Within hybrid DFT (HSE06), the neutral hydrogen vacancy (VH) in BaHBr2 (space group P2/m, monoclinic) (32-atom cell, chemical potentials of the pure elements) is found to have a defect formation energy of 2.15 eV.
Within r²SCAN+D3(BJ), neutral interstitial titanium (Ti_i) in ordered Hf0.2Ti0.8S2 (space group P-3m1, trigonal) (60-atom cell, chemical potentials of the pure elements) is found to have a defect formation energy of -2.54 eV.
Neutral interstitial aluminum (Al_i) in AlNi6Te2 (space group Cm, monoclinic) (36-atom cell, chemical potentials of the pure elements) was studied in PET-MAD-S 1.6 (machine-learned potential) (remark: doubtful: a label or description may not fit the structure that was computed), where its defect formation energy equals 0.29 eV.
Within DFT (LDA), a neutral oxygen interstitial (O_i) in Zn3CdS3Se (space group P3m1, trigonal) (32-atom cell, chemical potentials of the pure elements) (remark: doubtful: it includes the strain energy of another functional's geometry) is found to have a defect formation energy of -0.75 eV.
The neutral magnesium vacancy (VMg) (next to 4 Mg and 4 Pt) in Pt2Mg5 (space group P-1, triclinic) (28-atom supercell, Pt-rich conditions) was studied in DFT (PBEsol), where its defect formation energy equals 1.02 eV.
Within HSE06+D3(BJ), the neutral sulfur vacancy (VS) (next to 2 Nb and 1 Ta) in MoNbTa2S8 (space group Pmm2, orthorhombic) (24-atom cell, chemical potentials of the pure elements) (remark: doubtful: it includes the strain energy of another functional's geometry) is found to have a defect formation energy of 2.98 eV.
Within r²SCAN+D4, a neutral H vacancy in Rb2ZnAsH (space group P21/m) (30-atom cell, from the pure elements) is found to have a defect formation energy of 1.07 eV.
Neutral antisite titanium on the aluminum sublattice (TiAl) in Al2Nb5TiC4 (space group P-3m1, trigonal) (48-atom cell, chemical potentials of the pure elements) was studied in hybrid DFT (HSE06) (remark: doubtful: it includes the strain energy of another functional's geometry), where its defect formation energy equals 1.03 eV.
Within DFT (PBEsol), the neutral palladium vacancy (VPd) in PdScSi (space group P31m, trigonal) (27-atom cell, chemical potentials of the pure elements) is found to have a defect formation energy of 2.90 eV.
Within DFT (PBEsol), a neutral Ta-on-Nb antisite in Ta2NbN3 (space group Amm2) (30-atom cell, from the pure elements) is found to have a defect formation energy of 0.04 eV.
Within AM05, neutral antisite iridium on the ruthenium sublattice (IrRu) in SnIrRuTi (space group I-4m2, tetragonal) (32-atom cell, chemical potentials of the pure elements) (remark: doubtful: it includes the strain energy of another functional's geometry) is found to have a defect formation energy of -0.15 eV.
A neutral Hf vacancy in HfTaVC2 (space group R3m) (35-atom cell, from the pure elements) was studied in DFT (r2SCAN), where its defect formation energy equals 5.27 eV.
A neutral Ag vacancy in AgCu7 (space group Cmmm) (32-atom cell, Cu-rich) was studied in DFT (PBEsol), where its defect formation energy equals 1.53 eV.
Within DFT (PBEsol), the neutral tantalum vacancy (VTa) (site 1 of 3) in MoTa3As3P (space group Cm, monoclinic) (24-atom cell, chemical potentials of the pure elements) is found to have a defect formation energy of 2.49 eV.
Within SCAN+rVV10, the neutral magnesium vacancy (VMg) (site 5 of 5) in ScMg15 (space group P-6m2, hexagonal) (48-atom supercell, Sc-rich conditions) (remark: doubtful: it includes the strain energy of another functional's geometry) is found to have a defect formation energy of 1.08 eV.
The neutral fluorine vacancy (VF) (3-fold site) in MnCsF4 (space group P4/n, tetragonal) (24-atom cell, chemical potentials of the pure elements) was studied in r²SCAN+rVV10, where its defect formation energy equals 3.78 eV.
Within SOGGA, a neutral B interstitial in Ti2InN (space group R3m) (28-atom cell, from the pure elements) (remark: doubtful: it includes the strain energy of another functional's geometry) is found to have a defect formation energy of 1.84 eV.
Within hybrid DFT (HSE06), neutral antisite indium on the gallium sublattice (InGa) in ordered In0.5Ga0.5F3 (space group P-31c, trigonal) (48-atom cell, chemical potentials of the pure elements) (remark: doubtful: it includes the strain energy of another functional's geometry) is found to have a defect formation energy of 0.84 eV.
Neutral interstitial magnesium (Mg_i) in NiY2Mg (space group P4/mmm, tetragonal) (32-atom cell, chemical potentials of the pure elements) was studied in mBEEF (remark: doubtful: it includes the strain energy of another functional's geometry), where its defect formation energy equals 1.02 eV.
Within DFT (r2SCAN), the neutral gallium vacancy (VGa) (site 1 of 2) in Al2Ga2In3As7 (space group P1, triclinic) (28-atom cell, chemical potentials of the pure elements) is found to have a defect formation energy of 3.87 eV.
The neutral zinc vacancy (VZn) in Al2ZnNi5 (space group Cmmm, orthorhombic) (32-atom cell, chemical potentials of the pure elements) was studied in DFT (r2SCAN), where its defect formation energy equals 2.18 eV.
Within hybrid DFT (HSE06), neutral antisite arsenic on the aluminum sublattice (AsAl) (site 2 of 2) in Al4Ga3As7 (space group R3, rhombohedral) (28-atom cell, chemical potentials of the pure elements) (remark: doubtful: it includes the strain energy of another functional's geometry) is found to have a defect formation energy of 2.86 eV.
Within SevenNet-0 (machine-learned potential), the neutral phosphorus vacancy (VP) in ordered AlP0.2Sb0.8 (space group I-4, tetragonal) (40-atom cell, chemical potentials of the pure elements) (remark: doubtful: the cell's symmetry or starting geometry may have kept it from a lower structure) is found to have a defect formation energy of 2.64 eV.
The neutral silicon vacancy (VSi) (site 5 of 5) in ordered RuGe0.125Si0.875 (space group P4/mmm, tetragonal) (32-atom cell, chemical potentials of the pure elements) was studied in DFT (PBEsol), where its defect formation energy equals 1.78 eV.